DFT results

Crystal & System & Functional & Remark & Result \\
\hline
gaseous WCp2H⁻ & singlet, anion of: bis(cyclopentadienyl)hydridotungsten & ωB97X-D3(BJ) & - & Hirshfeld partial charge on tungsten 0.07 e; charge on each cyclopentadienyl moiety by Hirshfeld partitioning -0.47 e; Hirshfeld charge q of the H atom bonded only to the central W -0.13 e \\
gaseous WOCl4(NHMe2)⁺ & doublet, in loosely held pieces, cation of: tetrachloro(dimethylamine)oxotungsten & ωB97X-D3(BJ) & - & Hirshfeld partial charge on tungsten 0.70 e; Hirshfeld partial charge on oxygen -0.20 e; min. signed Hirshfeld charge on one Cl atom -0.15 e; highest net charge on an individual chlorine atom from Hirshfeld population analysis -0.02 e; integrated spin density on the W atom (Hirshfeld partitioning) 0.00; integrated spin density on the O atom (Hirshfeld partitioning) 0.00 \\
gaseous W(OH)4 & name: tetrahydroxotungsten & ωB97X-D3(BJ) & - & Hirshfeld partial charge on tungsten 0.53 e; Hirshfeld group charge of each hydroxido ligand -0.13 e \\
gaseous WCl5(OH) & name: pentachloro(hydroxo)tungsten & ωB97X-D3(BJ) & - & Hirshfeld partial charge on tungsten 0.63 e; min. signed Hirshfeld charge on one Cl atom -0.17 e; highest net charge on an individual chlorine atom from Hirshfeld population analysis -0.09 e; net Hirshfeld charge of the hydroxide ligand -0.03 e \\
gaseous WF(NH2) & name: amidofluorotungsten & ωB97X-D3(BJ) & a ground state's spin is unsure & Hirshfeld partial charge on tungsten 0.24 e; Hirshfeld partial charge on fluorine -0.21 e; stockholder (Hirshfeld) charge on the amido ligand -0.03 e; integrated spin density on the W atom (Hirshfeld partitioning) 2.00; integrated spin density on the F atom (Hirshfeld partitioning) 0.01; Hirshfeld N$_α$ − N$_β$ for the amido ligand -0.01 \\
gaseous WOCl4(OMe2) & name: tetrachloro(dimethyl ether)oxotungsten & ωB97X-D3(BJ) & - & Hirshfeld partial charge on tungsten 0.65 e; Hirshfeld charge q of the O atom bonded only to the central W -0.23 e; charge on each chlorine atom by Hirshfeld partitioning -0.14 e; Hirshfeld charge on the dimethyl ether ligand 0.15 e \\
gaseous WF(OH)⁺ & quartet, cation of: fluoro(hydroxo)tungsten & ωB97X-D3(BJ) & - & Hirshfeld partial charge on tungsten 1.04 e; Hirshfeld partial charge on fluorine -0.12 e; net Hirshfeld charge of the hydroxide ligand 0.07 e; integrated spin density on the W atom (Hirshfeld partitioning) 3.00; integrated spin density on the F atom (Hirshfeld partitioning) 0.01; Hirshfeld spin population on the hydroxo ligand -0.01 \\
gaseous W(CO)4(OH2)⁺ & doublet, cation of: aquatetracarbonyltungsten & ωB97X-D3(BJ) & - & Hirshfeld partial charge on tungsten 0.34 e; lowest net charge of one carbonyl ligand from Hirshfeld population analysis 0.06 e; highest Hirshfeld charge on any carbonyl ligand 0.09 e; Hirshfeld charge on the aqua ligand 0.36 e; integrated spin density on the W atom (Hirshfeld partitioning) 0.64; lowest Hirshfeld spin population among the carbonyl ligands 0.01 \\
gaseous WCl5(SMe) & name: pentachloro(methanethiolato)tungsten & ωB97X-D3(BJ) & - & Hirshfeld partial charge on tungsten 0.52 e; min. signed Hirshfeld charge on one Cl atom -0.13 e; highest net charge on an individual chlorine atom from Hirshfeld population analysis -0.07 e; Hirshfeld charge on the methanethiolato ligand 0.03 e \\
gaseous WOBr3⁻ & triplet, anion of: tribromooxotungsten & ωB97X-D3(BJ) & - & Hirshfeld partial charge on tungsten 0.33 e; Hirshfeld partial charge on oxygen -0.39 e; charge on each bromine atom by Hirshfeld partitioning -0.32 e; integrated spin density on the W atom (Hirshfeld partitioning) 1.60; integrated spin density on the O atom (Hirshfeld partitioning) 0.00; Hirshfeld spin population on each Br atom 0.13 \\
gaseous WOS & name: oxosulfidotungsten & ωB97X-D3(BJ) & a ground state's spin is unsure & Hirshfeld partial charge on tungsten 0.50 e; Hirshfeld partial charge on oxygen -0.30 e; Hirshfeld partial charge on sulfur -0.20 e \\
gaseous WH & name: tungsten monohydride & ωB97X-D3(BJ) & - & Hirshfeld partial charge on tungsten 0.13 e; Hirshfeld partial charge on hydrogen -0.13 e; integrated spin density on the W atom (Hirshfeld partitioning) 4.95; integrated spin density on the H atom (Hirshfeld partitioning) 0.05 \\
gaseous WOCl4(SMe2)⁺ & doublet, in loosely held pieces, cation of: tetrachloro(dimethyl sulfide)oxotungsten & ωB97X-D3(BJ) & DFT may falsely share the charge between the ion's pieces & Hirshfeld partial charge on tungsten 0.70 e; Hirshfeld partial charge on oxygen -0.21 e; min. signed Hirshfeld charge on one Cl atom -0.11 e; highest net charge on an individual chlorine atom from Hirshfeld population analysis -0.01 e; integrated spin density on the W atom (Hirshfeld partitioning) 0.00; integrated spin density on the O atom (Hirshfeld partitioning) 0.00 \\
gaseous WHCl4 & name: tetrachlorohydridotungsten & ωB97X-D3(BJ) & - & Hirshfeld partial charge on tungsten 0.48 e; Hirshfeld partial charge on hydrogen -0.04 e; min. signed Hirshfeld charge on one Cl atom -0.14 e; highest net charge on an individual chlorine atom from Hirshfeld population analysis -0.04 e; integrated spin density on the W atom (Hirshfeld partitioning) 0.76; integrated spin density on the H atom (Hirshfeld partitioning) -0.01 \\
gaseous WCl⁺ & quintet, cation of: tungsten monochloride & ωB97X-D3(BJ) & - & Hirshfeld partial charge on tungsten 0.92 e; Hirshfeld partial charge on chlorine 0.08 e; integrated spin density on the W atom (Hirshfeld partitioning) 3.91; integrated spin density on the Cl atom (Hirshfeld partitioning) 0.09 \\
gaseous WBr5⁺ & singlet, cation of: tungsten pentabromide & ωB97X-D3(BJ) & - & Hirshfeld partial charge on tungsten 0.50 e; min. signed Hirshfeld charge on one Br atom 0.07 e; highest net charge on an individual bromine atom from Hirshfeld population analysis 0.12 e \\